Calculations on monoclinic Ca2AlBiO6 (space group P21/c) with r²SCAN yield a formation energy from the elements of -2.51 eV atom⁻¹.
With MS-PBEl, we obtain for neutral V_P in cubic Ag3PSe4 (space group P-43n) (relative to the pure elements, supercell of 32 atoms) (remark: doubtful: it includes the strain energy of another functional's geometry) a ΔE_f of 2.64 eV.
With r²SCAN, we obtain for a (100)-oriented orthorhombic Ba2In surface (space group Pnma) (t_film = 15.7 Å) a surface energy σ of 0.45 J/m^2.
With HSE, we obtain for neutral V_Ca (next to 1 Al, 6 Ca and 7 Mg) in monoclinic Ca6Mg5Al (space group C2/m) (simulation box of 24 atoms) an electronic DOS in a window of about ±0.4 eV centered on the Fermi energy of 0.610 states/eV per atom.
Calculations on a (11-20)-oriented hexagonal TaWC2 surface (space group P-6m2) (t_film = 5.9 Å) with HSE yield an electronic DOS in a window of about ±0.2 eV centered on the Fermi energy of 0.456 states/eV per atom.
With r²SCAN, we obtain for neutral Ag_Ti (next to 8 Al, 2 Ni and 2 Ti) in orthorhombic Ti4NiAgAl6 (space group Imm2) (relative to the pure elements, supercell of 24 atoms) a ΔE_f of 1.89 eV.
Calculations on Sb substituting for Si in Y2PtSi3 (space group P6/mmm) (1 in 12) with r2SCAN+SOC yield an electronic DOS in a window of about ±0.4 eV centered on the Fermi energy of 0.302 states/eV per atom.
Calculations on Mg_Zn (next to 8 Ca) in monoclinic Ca6AuZn5 (space group C2/m) (1/15 substitution) with GGA-PBEsol yield a unit-cell parameter a of 5.130 Å, a unit cell dimension b of 15.40 Å, a unit-cell parameter c of 7.200 Å, an average bond length at the dopant site (8 nearest neighbors) of 3.230 Å and a change in average atomic volume of 1.223 %.